Calculated properties

a-SiCN:H with 39 at.% H (modeled as Si36N22C28H54), reaction Si-H + HCl → Si-Cl + H2 of one molecule with one Si-H bond, for cleavage of one typical Si–H bond of length 1.5 Å, Si center bound to 1 H, 1 N and 2 C, departing H bound to 1 Si by PBE0-D3(BJ) on r2SCAN+rVV10 geometries (remark: not checked against measurements; the glass is a bond-switching model) → energy of the molecule beside the bond before it reacts (relative to the free gas and the empty glass) -0.46 eV
Si dangling orbital (•Si≡Ge2Si) in the near-interface region of HfO2/SiO2 on (001)-oriented Si0.75Ge0.25 strained to the Si lattice, 0.6 Å into the Si0.75Ge0.25 from interface 4, the lower (001) face of Si0.75Ge0.25 against SiO2, total charge 0, reaction: Si-H + NH3 → Si-NH2 + H2 by HISS (remark: one path at one site in one model; the bonds that change differ from those named; an end point may not be fully relaxed; the path dips below its end; not checked against measurements) → reaction energy (final less initial state) 0.14 eV
amorphous In-Zn mixed oxide with a molar In-to-Zn ratio of 5:1, O atom (bonded to 3 In and 1 Zn; 2.65 Å from the defect) at interstitial H (charge -1; as H on metal; nearest metals In at 1.9 Å, In at 1.9 Å, Zn at 2.8 Å, Zn at 2.9 Å and In at 3.1 Å) by r2SCAN meta-GGA (remark: such values missed their lab check; a learned potential made the glass; usually not the lowest form at this charge; includes a lasting rearrangement of the glass) → quadrupole coupling C_Q of ¹⁷O -1.90 MHz, field-gradient asymmetry η 0.81
CO adsorbed on Si/Ti-terminated C54-TiSi2(131) (axes a < b < c) by detailed balance with unit sticking on rev-vdW-DF2 (remark: this method missed its lab check on binding energies) → log10 of the desorption rate constant in s⁻¹ (200 °C) -2.7, log10 of the desorption rate constant in s⁻¹ (300 °C) 0.7, log10 of the desorption rate constant in s⁻¹ (400 °C) 3.0